| formula | symmetry | functional | result | lab value |
|---|---|---|---|---|
| Cr2TiO8 | No. 12 | r2SCAN+rVV10 | ρ_calc 3.27 g cm⁻³; decomposition energy (negative if stable) 0 meV per atom; cohesive energy of the solid 5.36 eV per atom | - |
| Zr6AuBi2 | No. 189 | r2SCAN+rVV10 | ρ_calc 9.39 g cm⁻³; decomposition energy (negative if stable) -22 meV per atom; cohesive energy of the solid 5.46 eV per atom; D(EF) 0.62 per eV per atom | - |
| brucite-type Mn(OH)2 | - | r2SCAN+U+rVV10 | ρ_calc 3.38 g cm⁻³; decomposition energy (negative if stable) -24 meV per atom | density 3.3 g/cm³ (pyrochroite) |
| Ni2Zn3Ge | Fd-3m | r²SCAN | ρ_calc 8.25 g cm⁻³; decomposition energy (negative if stable) 13 meV per atom; cohesive energy of the solid 3.14 eV per atom; D(EF) 0.32 per eV per atom | density 7.96 g/cm³ (Ni2SiZn3 type, X-ray density, X-ray diffraction) |
| VRu3 | No. 11 | r²SCAN | ρ_calc 10.88 g cm⁻³; decomposition energy (negative if stable) 95 meV per atom; cohesive energy of the solid 5.98 eV per atom; D(EF) 0.82 per eV per atom | - |
| Ag7Au11In2 | No. 164 | r²SCAN | ρ_calc 14.72 g cm⁻³; decomposition energy (negative if stable) 43 meV per atom; cohesive energy of the solid 3.20 eV per atom; D(EF) 0.29 per eV per atom | - |
| filled skutterudite LaCo4P12 | - | r²SCAN | ρ_calc 5.22 g cm⁻³; decomposition energy (negative if stable) 103 meV per atom; cohesive energy of the solid 4.30 eV per atom; D(EF) 0.51 per eV per atom | - |
| Zr2TiN | No. 71 | r²SCAN | ρ_calc 5.99 g cm⁻³; decomposition energy (negative if stable) 31 meV per atom; cohesive energy of the solid 6.25 eV per atom; D(EF) 0.60 per eV per atom | - |